## decomposition of surface-bound SiFCH$_3$ to surface-bound CH$_3$ and SiF on silicon-terminated tetragonal MoSi$_2$(112)
harmonic transition-state theory on r2SCAN+rVV10//rev-vdW-DF2 results
remark: the same calculation in rev-vdW-DF2 missed its lab check on barriers; the surface itself rearranges
base-10 logarithm of the per-site reverse rate constant in s⁻¹ at 300 °C and unit coverages: 1.2

## the reaction SiBr2* → SiBr* + Br* on Si/Ti-terminated C54-TiSi2(131) (axes a < b < c)
harmonic transition-state theory on r2SCAN+rVV10//rev-vdW-DF2 results
remark: the same calculation in rev-vdW-DF2 missed its lab check on barriers; a lower minimum than the products' lies just after the saddle; no saddle, as the path falls straight to the products; a reactant or product has no intact minimum
base-10 logarithm of the per-site reverse rate constant in s⁻¹ at 300 °C and unit coverages: 13.1

## reaction Ti(C$_6$H$_6$)$_2$* → Ti(C$_6$H$_6$)* + C$_6$H$_6$* on Al-terminated γ-TiAl(110)
harmonic transition-state theory on RPBE//rev-vdW-DF2 results
remark: may include the slab's own magnetism; the saddle is mainly another motion than the bond's breaking
base-10 logarithm of the per-site reverse rate constant in s⁻¹ at 300 °C and unit coverages: -11.3
base-10 logarithm of the reactive sticking coefficient at 300 °C: -17.0

## SiI$_2$CH$_2$CHCH$_2$(ads) → SiICH$_2$CHCH$_2$(ads) + I(ads) on NiSi(111) with mixed Ni/Si termination
harmonic transition-state theory on RPBE//rev-vdW-DF2 results
remark: the surface itself rearranges
base-10 logarithm of the per-site reverse rate constant in s⁻¹ at 300 °C and unit coverages: 6.4

## the reaction MoH((CH3)3CN)2Cl* + H* → Mo((CH3)3CN)2Cl* + H2* on Mo(110)
harmonic transition-state theory on r2SCAN+rVV10//rev-vdW-DF2 results
remark: the same calculation in rev-vdW-DF2 missed its lab check on barriers; probably too high; only an estimate, as no saddle converged; further bonds break past the saddle
base-10 logarithm of the per-site reverse rate constant in s⁻¹ at 300 °C and unit coverages: 13.1

## protonation of adsorbed acac by N$_2$H$_4$* to form Hacac* and NH$_2$NH* on Rh(111), Hacac: acetylacetone (enol), acac: acetylacetonate
harmonic transition-state theory on r2SCAN+rVV10//rev-vdW-DF2 results
remark: the same calculation in rev-vdW-DF2 missed its lab check on barriers; the slab's lower magnetic state isn't used
base-10 logarithm of the per-site reverse rate constant in s⁻¹ at 300 °C and unit coverages: 8.7

## SiH$_3$OH(ads) → SiH$_2$OH(ads) + H(ads) on the Ru(10-15) surface
harmonic transition-state theory on r2SCAN+rVV10//rev-vdW-DF2 results
remark: the same calculation in rev-vdW-DF2 missed its lab check on barriers; a bond is so stretched that an adsorbate may be little more than its pieces; it probably has a faster way to split; no saddle, as the path falls straight to the products; a reactant or product has no intact minimum
base-10 logarithm of the per-site reverse rate constant in s⁻¹ at 300 °C and unit coverages: 10.7

## dissociation of adsorbed CH$_2$C(CH$_2$)NH$_2$ into CH$_2$C(CH$_2$)NH* and H* on Al-terminated θ-CuAl$_2$(001)
harmonic transition-state theory on optB88-vdW//rev-vdW-DF2 results
remark: the same calculation in rev-vdW-DF2 missed its lab check on barriers; the surface itself rearranges
base-10 logarithm of the per-site reverse rate constant in s⁻¹ at 300 °C and unit coverages: -1.6